Formula	Space group	Functional	Energy of formation [eV/atom]
Ag6Si	R-3m, rhombohedral	r2SCAN+rVV10	0.14